Within r2SCAN+rVV10, one H2O molecule in SiO2 glass of ordinary density modelled by the bond-switching method (static geometry at the minimum-energy site of one simulation cell, centre 2.11 Å from the closest atom of the guest-free glass, closest contact H···O = 1.83 Å) (remark: the glass is a bond-switching model) is found to have a highest harmonic eigenfrequency of the guest with the glass immobilised of 3680 1/cm, a 2nd largest harmonic wavenumber of the guest species with the host immobilized of 3420 1/cm, a rigid-host harmonic frequency ω of guest mode 3 (in descending order of frequency) of 1590 1/cm, a 4th highest harmonic eigenfrequency of the guest with the glass immobilised of 890 1/cm, a 5th highest harmonic eigenfrequency of the guest with the glass immobilised of 640 1/cm and a 6th highest harmonic eigenfrequency of the guest with the glass immobilised of 560 1/cm.
Within r2SCAN+rVV10, one Xe atom in methyl-terminated OSG (SiCOH) with Me/Si = 1.0 (Si22C22O33H66 cell) (static geometry at the minimum-energy site of one simulation cell, centre 1.97 Å from the closest atom of the guest-free glass, closest contact Xe···H = 3.03 Å) (remark: the glass is a bond-switching model) is found to have a highest harmonic eigenfrequency of the guest with the glass immobilised of 50 1/cm, a 2nd largest harmonic wavenumber of the guest species with the host immobilized of 40 1/cm and a rigid-host harmonic frequency ω of guest mode 3 (in descending order of frequency) of 30 1/cm.
One CH4 molecule in Si32C16O48H32 supercell representing OSG (SiCOH) with one CH2 bridge per three oxygen bridges (transition-state geometry, bottleneck of one supercell, Si8C3O5 ring, centered 1.76 Å from the nearest atom of the pristine host, shortest guest–host distance 1.90 Å for H···H) was studied in r2SCAN+rVV10 (remark: the glass is a bond-switching model), where its 13th highest harmonic eigenfrequency of the guest with the glass immobilised equals 230 1/cm and its 14th highest harmonic eigenfrequency of the guest with the glass immobilised equals 170 1/cm.
One H2 molecule in amorphous MgSiO3 (at one cell's lowest site, centred 2.13 Å from the nearest atom of the undisturbed glass, closest contact H to Mg 2.09 Å, at rest) was studied in r2SCAN+rVV10 (remark: a learned potential made the glass), where its highest harmonic eigenfrequency of the guest with the glass immobilised equals 4180 1/cm, its 2nd largest harmonic wavenumber of the guest species with the host immobilized equals 860 1/cm, its rigid-host harmonic frequency ω of guest mode 3 (in descending order of frequency) equals 680 1/cm, its 4th highest harmonic eigenfrequency of the guest with the glass immobilised equals 530 1/cm, its 5th highest harmonic eigenfrequency of the guest with the glass immobilised equals 390 1/cm and its 6th highest harmonic eigenfrequency of the guest with the glass immobilised equals 240 1/cm.
One NH3 molecule in OSG network (SiCOH) of composition Si30C10O55H30 with a third as many CH3 groups as silicon atoms (single-cell bottleneck, center-to-nearest-atom distance 1.92 Å in the pristine glass, closest approach 2.20 Å between N and H, evaluated at the transition state) was studied in r2SCAN+rVV10 (remark: the glass is a bond-switching model), where its highest harmonic eigenfrequency of the guest with the glass immobilised equals 3580 1/cm, its 2nd largest harmonic wavenumber of the guest species with the host immobilized equals 3570 1/cm, its rigid-host harmonic frequency ω of guest mode 3 (in descending order of frequency) equals 3450 1/cm, its 4th highest harmonic eigenfrequency of the guest with the glass immobilised equals 1640 1/cm, its 5th highest harmonic eigenfrequency of the guest with the glass immobilised equals 1640 1/cm and its 6th highest harmonic eigenfrequency of the guest with the glass immobilised equals 1060 1/cm.
Within r2SCAN+rVV10, one N2 molecule in amorphous Si4O5N2 (at one cell's lowest site, centred 2.75 Å from the nearest atom of the undisturbed glass, closest contact N to O 2.72 Å, at rest) (remark: a learned potential made the glass) is found to have a highest harmonic eigenfrequency of the guest with the glass immobilised of 2500 1/cm, a 2nd largest harmonic wavenumber of the guest species with the host immobilized of 200 1/cm, a rigid-host harmonic frequency ω of guest mode 3 (in descending order of frequency) of 180 1/cm, a 4th highest harmonic eigenfrequency of the guest with the glass immobilised of 160 1/cm, a 5th highest harmonic eigenfrequency of the guest with the glass immobilised of 140 1/cm and a 6th highest harmonic eigenfrequency of the guest with the glass immobilised of 60 1/cm.
One Ar atom in non-crystalline SiOCN with 11 atom % H (represented by Si40O40N18C10H14) (static geometry at the minimum-energy site of one simulation cell, centre 2.78 Å from the closest atom of the guest-free glass, closest contact Ar···H = 2.78 Å) was studied in r2SCAN+rVV10 (remark: the glass is a bond-switching model), where its highest harmonic eigenfrequency of the guest with the glass immobilised equals 70 1/cm, its 2nd largest harmonic wavenumber of the guest species with the host immobilized equals 40 1/cm and its rigid-host harmonic frequency ω of guest mode 3 (in descending order of frequency) equals 30 1/cm.
One CH4 molecule in hydrogenated amorphous silicon carbonitride (SiCN:H) with 21% H (modelled as Si46N32C26H28) (at one cell's bottleneck, in a ring of 10 Si, 4 C and 6 N atoms, centred 1.18 Å from the nearest atom of the undisturbed glass, closest contact H to H 1.65 Å, at the transition state) was studied in r2SCAN+rVV10 (remark: the glass is a bond-switching model; for the intact gas, which may also react with the glass), where its 13th highest harmonic eigenfrequency of the guest with the glass immobilised equals 410 1/cm and its 14th highest harmonic eigenfrequency of the guest with the glass immobilised equals 320 1/cm.
One H2 molecule in a-Al2SiO5 (static geometry at the minimum-energy site of one simulation cell, centre 2.56 Å from the closest atom of the guest-free glass, closest contact H···O = 2.24 Å) was studied in r2SCAN+rVV10 (remark: a learned potential made the glass), where its highest harmonic eigenfrequency of the guest with the glass immobilised equals 4320 1/cm, its 2nd largest harmonic wavenumber of the guest species with the host immobilized equals 530 1/cm, its rigid-host harmonic frequency ω of guest mode 3 (in descending order of frequency) equals 440 1/cm, its 4th highest harmonic eigenfrequency of the guest with the glass immobilised equals 300 1/cm and its 5th highest harmonic eigenfrequency of the guest with the glass immobilised equals 260 1/cm.
Within r2SCAN+rVV10, one CO molecule in porous organosilicate glass (SiCOH) with a CH3:Si ratio of 2:3 (Si27C18O45H54 model) (single-cell bottleneck, center-to-nearest-atom distance 3.03 Å in the pristine glass, closest approach 2.97 Å between O and H, evaluated at the transition state) (remark: the glass is a bond-switching model; the gas only turns or shifts at the saddle; the top is approximate, as no saddle converged) is found to have a highest harmonic eigenfrequency of the guest with the glass immobilised of 2180 1/cm, a 2nd largest harmonic wavenumber of the guest species with the host immobilized of 100 1/cm, a rigid-host harmonic frequency ω of guest mode 3 (in descending order of frequency) of 60 1/cm and a 4th highest harmonic eigenfrequency of the guest with the glass immobilised of 40 1/cm.
One CH4 molecule in amorphous SiO2 with one OH group to six Si (modelled as Si36O75H6) (at one cell's bottleneck, in a ring of 12 Si and 12 O atoms, centred 2.35 Å from the nearest atom of the undisturbed glass, closest contact H to O 2.11 Å, at the transition state) was studied in r2SCAN+rVV10 (remark: the glass is a bond-switching model), where its 13th highest harmonic eigenfrequency of the guest with the glass immobilised equals 220 1/cm and its 14th highest harmonic eigenfrequency of the guest with the glass immobilised equals 190 1/cm.
Within r2SCAN+rVV10, one NO molecule in phosphosilicate glass with one P to eight Si (modelled as Si32P4O74) (at one cell's bottleneck, in a ring of 9 Si, 1 P and 10 O atoms, centred 2.25 Å from the nearest atom of the undisturbed glass, closest contact N to O 2.37 Å, at the transition state) (remark: the glass is a bond-switching model; the search can miss sites where the gas takes an electron or reacts) is found to have a highest harmonic eigenfrequency of the guest with the glass immobilised of 1900 1/cm, a 2nd largest harmonic wavenumber of the guest species with the host immobilized of 310 1/cm, a rigid-host harmonic frequency ω of guest mode 3 (in descending order of frequency) of 260 1/cm, a 4th highest harmonic eigenfrequency of the guest with the glass immobilised of 240 1/cm and a 5th highest harmonic eigenfrequency of the guest with the glass immobilised of 170 1/cm.
One H2O molecule in hydrogenated amorphous SiCN with 39 atomic percent hydrogen (simulated as Si36N22C28H54) (transition-state geometry, bottleneck of one supercell, Si13C10N3 ring, centered 1.92 Å from the nearest atom of the pristine host, shortest guest–host distance 1.95 Å for H···H) was studied in r2SCAN+rVV10 (remark: the glass is a bond-switching model; for the intact gas, which may also react with the glass), where its highest harmonic eigenfrequency of the guest with the glass immobilised equals 3860 1/cm, its 2nd largest harmonic wavenumber of the guest species with the host immobilized equals 3770 1/cm, its rigid-host harmonic frequency ω of guest mode 3 (in descending order of frequency) equals 1600 1/cm, its 4th highest harmonic eigenfrequency of the guest with the glass immobilised equals 310 1/cm, its 5th highest harmonic eigenfrequency of the guest with the glass immobilised equals 300 1/cm and its 6th highest harmonic eigenfrequency of the guest with the glass immobilised equals 240 1/cm.
One H2 molecule in a-Nb2O5 (static geometry at the minimum-energy site of one simulation cell, centre 2.43 Å from the closest atom of the guest-free glass, closest contact H···O = 2.16 Å) was studied in r2SCAN+rVV10 (remark: a learned potential made the glass), where its highest harmonic eigenfrequency of the guest with the glass immobilised equals 4220 1/cm, its 2nd largest harmonic wavenumber of the guest species with the host immobilized equals 710 1/cm, its rigid-host harmonic frequency ω of guest mode 3 (in descending order of frequency) equals 470 1/cm, its 4th highest harmonic eigenfrequency of the guest with the glass immobilised equals 350 1/cm, its 5th highest harmonic eigenfrequency of the guest with the glass immobilised equals 280 1/cm and its 6th highest harmonic eigenfrequency of the guest with the glass immobilised equals 230 1/cm.
One H2O molecule in amorphous Sc2O3 (at one cell's lowest site, centred 2.03 Å from the nearest atom of the undisturbed glass, closest contact H to O 1.34 Å, at rest) was studied in r2SCAN+rVV10 (remark: a learned potential made the glass; bonds of the glass change; for the intact gas, which may also react with the glass), where its 7th highest harmonic eigenfrequency of the guest with the glass immobilised equals 580 1/cm, its 8th highest harmonic eigenfrequency of the guest with the glass immobilised equals 360 1/cm and its 9th highest harmonic eigenfrequency of the guest with the glass immobilised equals 330 1/cm.
Within r2SCAN+rVV10, one CH4 molecule in BPSG dielectric containing three boron and two phosphorus atoms per 14 silicon atoms (represented by Si28B6P4O75) (static geometry at the minimum-energy site of one simulation cell, centre 2.88 Å from the closest atom of the guest-free glass, closest contact H···O = 2.61 Å) (remark: the glass is a bond-switching model) is found to have a 13th highest harmonic eigenfrequency of the guest with the glass immobilised of 150 1/cm, a 14th highest harmonic eigenfrequency of the guest with the glass immobilised of 140 1/cm and a 15th highest harmonic eigenfrequency of the guest with the glass immobilised of 90 1/cm.
One CO molecule in hydrogen-containing amorphous carbon (36 at.% H, cell formula C96H54) (single-cell bottleneck, center-to-nearest-atom distance 1.78 Å in the pristine glass, closest approach 1.85 Å between C and H, evaluated at the transition state) was studied in r2SCAN+rVV10 (remark: the glass is a bond-switching model; for the intact gas, which may also react with the glass; a lower path may be missing), where its highest harmonic eigenfrequency of the guest with the glass immobilised equals 2080 1/cm, its 2nd largest harmonic wavenumber of the guest species with the host immobilized equals 380 1/cm, its rigid-host harmonic frequency ω of guest mode 3 (in descending order of frequency) equals 300 1/cm, its 4th highest harmonic eigenfrequency of the guest with the glass immobilised equals 260 1/cm and its 5th highest harmonic eigenfrequency of the guest with the glass immobilised equals 210 1/cm.
Within r2SCAN+rVV10, one H2O molecule in amorphous SiBCN with 8% H (modelled as Si28B24N54C8H10) (at one cell's lowest site, centred 1.9 Å from the nearest atom of the undisturbed glass, closest contact O to B 1.61 Å, at rest) (remark: the glass is a bond-switching model; for the intact gas, which may also react with the glass) is found to have a highest harmonic eigenfrequency of the guest with the glass immobilised of 3130 1/cm, a 2nd largest harmonic wavenumber of the guest species with the host immobilized of 3080 1/cm, a rigid-host harmonic frequency ω of guest mode 3 (in descending order of frequency) of 1550 1/cm, a 4th highest harmonic eigenfrequency of the guest with the glass immobilised of 1090 1/cm, a 5th highest harmonic eigenfrequency of the guest with the glass immobilised of 1020 1/cm and a 6th highest harmonic eigenfrequency of the guest with the glass immobilised of 670 1/cm.
Within r2SCAN+rVV10, one NH3 molecule in a-SiN:H with 20 at.% H (Si44N62H26 model) (static geometry at the minimum-energy site of one simulation cell, centre 1.89 Å from the closest atom of the guest-free glass, closest contact H···N = 1.78 Å) (remark: the glass is a bond-switching model; for the intact gas, which may also react with the glass) is found to have a highest harmonic eigenfrequency of the guest with the glass immobilised of 3490 1/cm, a 2nd largest harmonic wavenumber of the guest species with the host immobilized of 3360 1/cm, a rigid-host harmonic frequency ω of guest mode 3 (in descending order of frequency) of 2980 1/cm, a 4th highest harmonic eigenfrequency of the guest with the glass immobilised of 1630 1/cm, a 5th highest harmonic eigenfrequency of the guest with the glass immobilised of 1530 1/cm and a 6th highest harmonic eigenfrequency of the guest with the glass immobilised of 1380 1/cm.
Within r2SCAN+rVV10, one H2O molecule in hydrogen-free a-SiOC containing 9 at.% carbon (Si42C10O64 cell) (static geometry at the minimum-energy site of one simulation cell, centre 2.11 Å from the closest atom of the guest-free glass, closest contact O···Si = 1.85 Å) (remark: the glass is a bond-switching model; for the intact gas, which may also react with the glass) is found to have a 7th highest harmonic eigenfrequency of the guest with the glass immobilised of 370 1/cm, a 8th highest harmonic eigenfrequency of the guest with the glass immobilised of 330 1/cm and a 9th highest harmonic eigenfrequency of the guest with the glass immobilised of 200 1/cm.
One H2O molecule in amorphous AlN (at one cell's lowest site, centred 2.15 Å from the nearest atom of the undisturbed glass, closest contact H to N 1.44 Å, at rest) was studied in r2SCAN+rVV10 (remark: a learned potential made the glass; for the intact gas, which may also react with the glass), where its 7th highest harmonic eigenfrequency of the guest with the glass immobilised equals 520 1/cm, its 8th highest harmonic eigenfrequency of the guest with the glass immobilised equals 420 1/cm and its 9th highest harmonic eigenfrequency of the guest with the glass immobilised equals 250 1/cm.
One Ar atom in hydrogenated a-SiC containing 42 atom % H (Si40C44H60 supercell) (static geometry at the minimum-energy site of one simulation cell, centre 2.14 Å from the closest atom of the guest-free glass, closest contact Ar···H = 2.22 Å) was studied in r2SCAN+rVV10 (remark: the glass is a bond-switching model), where its highest harmonic eigenfrequency of the guest with the glass immobilised equals 180 1/cm, its 2nd largest harmonic wavenumber of the guest species with the host immobilized equals 140 1/cm and its rigid-host harmonic frequency ω of guest mode 3 (in descending order of frequency) equals 100 1/cm.